According to r²SCAN, V3Zn2N in No. 213 has a F_vib(50 K) of 54 meV/atom, a F_vib(100 K) of 53 meV/atom, a F_vib(200 K) of 43 meV/atom, a F_vib(298 K) of 25 meV/atom, a F_vib(600 K) of -70 meV/atom and a F_vib(1000 K) of -253 meV/atom.
According to r²SCAN, Zr4NbC5 in No. 139 has a F_vib(50 K) of 69 meV/atom, a F_vib(100 K) of 68 meV/atom, a F_vib(200 K) of 61 meV/atom, a F_vib(298 K) of 46 meV/atom, a F_vib(600 K) of -33 meV/atom and a F_vib(1000 K) of -194 meV/atom.
According to r2SCAN+rVV10, GeTe in Pnma has a F_vib(50 K) of 19 meV/atom, a F_vib(100 K) of 12 meV/atom, a F_vib(200 K) of -17 meV/atom, a F_vib(298 K) of -58 meV/atom, a F_vib(600 K) of -227 meV/atom and a F_vib(1000 K) of -511 meV/atom.
At the r²SCAN level, Ca3Ga4O9 in No. 35 shows a F_vib(50 K) of 65 meV/atom, a F_vib(100 K) of 64 meV/atom, a F_vib(200 K) of 54 meV/atom, a F_vib(298 K) of 37 meV/atom, a F_vib(600 K) of -52 meV/atom and a F_vib(1000 K) of -225 meV/atom.
According to r²SCAN, LuNiAl2 in Cmcm has a F_vib(50 K) of 39 meV/atom, a F_vib(100 K) of 36 meV/atom, a F_vib(200 K) of 21 meV/atom, a F_vib(298 K) of -4 meV/atom, a F_vib(600 K) of -123 meV/atom and a F_vib(1000 K) of -339 meV/atom.
According to r²SCAN, NaHgF3 in P213 has a F_vib(50 K) of 36 meV/atom, a F_vib(100 K) of 32 meV/atom, a F_vib(200 K) of 13 meV/atom, a F_vib(298 K) of -15 meV/atom, a F_vib(600 K) of -144 meV/atom and a F_vib(1000 K) of -374 meV/atom.
At the r²SCAN level, Mn2CrGeS6 in No. 146 shows a F_vib(50 K) of 39 meV/atom, a F_vib(100 K) of 36 meV/atom, a F_vib(200 K) of 22 meV/atom, a F_vib(298 K) of -2 meV/atom, a F_vib(600 K) of -117 meV/atom and a F_vib(1000 K) of -330 meV/atom.
At the r²SCAN level, AlNbO4 in No. 13 shows a F_vib(50 K) of 80 meV/atom, a F_vib(100 K) of 79 meV/atom, a F_vib(200 K) of 74 meV/atom, a F_vib(298 K) of 63 meV/atom, a F_vib(600 K) of -6 meV/atom and a F_vib(1000 K) of -150 meV/atom.